| Crystal | Symmetry | Theory | Remark | Result |
|---|---|---|---|---|
| Sr2Ir4GeSb3 | P-4m2 | r2SCAN meta-GGA | - | nearest neighbours (Ir–Ge) 2.57 Å; nearest neighbours (Ir–Sb) 2.57 Å; nearest neighbours (Sr–Sb) 3.40 Å |
| Pd3InO6 | Cmmm | r2SCAN meta-GGA | - | plasma frequency 2.01 eV; rms Fermi velocity 3.29 ×10⁵ m/s; resistivity times mean free path 42.1 ×10⁻¹⁶ Ω m²; lowest plasma frequency 1.42 eV; highest plasma frequency 2.74 eV; resistivity times mean free path along best axis 22.4 ×10⁻¹⁶ Ω m² |
| Ca2IrPt3Ge4 | P-4m2 | r2SCAN meta-GGA | - | permittivity at 633 nm (ε1) -6.0; permittivity at 633 nm (ε2) 16 |
| Zr3Ti2Al3 | P63/mcm | r2SCAN meta-GGA | - | states at the Fermi level per eV per atom of its element (Zr 4d) 1.17; states at the Fermi level per eV per atom of its element (Ti 3d) 1.12; states at the Fermi level per eV per atom of its element (Al 3p) 0.50 |
| triclinic C₁₈H₁₄N₄ | P1̄ | r²SCAN+rVV10 | - | electrons per atom (filled shells, C 2p) 2.8; band centre from the valence band top (filled shells, C 2p) -4.68 eV; electrons per atom (filled shells, H 1s) 0.7; band centre from the valence band top (filled shells, H 1s) -5.39 eV; electrons per atom (filled shells, N 2p) 3.5; band centre from the valence band top (filled shells, N 2p) -2.86 eV |
| monoclinic InAl₂Sb₃ | Cc | r²SCAN+rVV10 | - | elastic constant (C44) 25.5 GPa; elastic constant (C55) 25.2 GPa; elastic constant (C66) 31.2 GPa; elastic constant (C15) 8.2 GPa; elastic constant (C25) -8.2 GPa; elastic constant (C35) 0.0 GPa |
| tetragonal La₂Pt₃AgSn₄ | P4̄m2 | r2SCAN meta-GGA | - | electrons per atom (filled shells, Ag 4d) 9.7; band centre from the Fermi level (filled shells, Ag 4d) -5.33 eV; electrons per atom (filled shells, Sn 5s) 1.4; band centre from the Fermi level (filled shells, Sn 5s) -7.90 eV; electrons per atom (filled shells, Sn 5p) 2.8; band centre from the Fermi level (filled shells, Sn 5p) -3.24 eV |
| monoclinic La₃Te₂S₂ | C2/m | r²SCAN+rVV10 | - | mean Bader basin volume (La) 23.3 Å³; mean Bader basin volume (Te) 50.0 Å³; mean Bader basin volume (S) 34.8 Å³ |
| cubic Ti₆Pt₇Al₁₆ | Fm3̄m | r2SCAN meta-GGA | - | states at the Fermi level per eV per atom of its element (Ti 3d) 0.71; states at the Fermi level per eV per atom of its element (Pt 5d) 0.11; states at the Fermi level per eV per atom of its element (Al 3p) 0.19 |
| Na3AgSn2O6 | C2/m | r2SCAN meta-GGA | - | formation energy -1.66 eV per atom |
| tetragonal LaCe₂O₄I | P4/mmm | r²SCAN+U | - | hole mass (in the ab plane) 4.3 m_e |
| tetragonal Ni₁₄GaSn | P4/mmm | r2SCAN meta-GGA | - | field gradient Vzz (Ga) -0.61 ×10²¹ V/m²; field gradient's asymmetry (Ga) 0.00; quadrupole coupling size (Ga) 2.50 MHz; highest NQR line (Ga) 1.25 MHz; field gradient Vzz (Sn) 2.09 ×10²¹ V/m²; field gradient's asymmetry (Sn) 0.00 |
| MoSe3SBr | P-1 | r²SCAN+rVV10 shifted to the HSE06 gap | - | refractive index at long wavelengths 2.98; electronic permittivity 8.85; refractive index at 589 nm 3.48; birefringence at long wavelengths 0.516; birefringence at 589 nm 0.816; onset of direct absorption at 1 per μm 2.22 eV |
| triclinic C₁₂H₁₆O₂ | P1̄ | r²SCAN+rVV10 | - | hole mass (at 16° from the normal to the ac plane) 10 m_e; hole mass (at 9° from [1−1−1]) 13 m_e; hole mass (at 5° from a) 33 m_e |
| triclinic Tl₂GaVCl₆ | P1̄ | HSE06 hybrid DFT | - | sizes of the largest moments within atomic spheres (V) 1.76 μB |
| tetragonal ScHfIrAu | P4mm | r2SCAN meta-GGA | elastically unstable | density 13.9 g/cm³ |
| orthorhombic Hf₃V₄P₄ | Immm | r2SCAN meta-GGA | - | formation energy -1.05 eV per atom |
| ScP3O9 | Cc | r²SCAN shifted to the HSE06 gap | - | refractive index at long wavelengths 1.58; electronic permittivity 2.51; refractive index at 589 nm 1.60; birefringence at long wavelengths 0.017; birefringence at 589 nm 0.018; Abbe number 70 |
| BaLa2Te4 | Cmcm | r²SCAN+rVV10 | - | bulk over shear modulus 2.43; longitudinal sound speed 3.30 km/s; transverse sound speed 1.70 km/s; mean sound speed 1.90 km/s; Debye temperature 167 K; minimum lattice thermal conductivity 0.32 W/(m K) |
| monoclinic Ag₂TiTe₃O₁₂ | C2/m | r2SCAN meta-GGA | - | distance to the next valence band 0.03 eV |
| monoclinic Ca₂LaIrO₆ | P2₁/c | r2SCAN meta-GGA | - | states at the Fermi level 0.063 per eV per atom |
| rhombohedral Mg₇SCl₁₂ | R3̄ | r2SCAN meta-GGA | - | energy above hull 30 meV/atom; cohesive energy 3.61 eV/atom; density 2.37 g/cm³ |
| orthorhombic Y₃Ni₄Ge₂Si₂ | Immm | r2SCAN meta-GGA | - | absorption of a small sphere in water (400 to 700 nm) 13 μm²/μm³; absorption of a small sphere in water (700 to 1350 nm) 5.5 μm²/μm³ |
| orthorhombic Sc₇Rh₂S₂ | Imm2 | r2SCAN meta-GGA | - | shear modulus 44.2 GPa; Young's modulus 115 GPa; Poisson ratio 0.29; density 4.58 g/cm³; hydrostatic bulk modulus 92.2 GPa; universal anisotropy index 0.24 |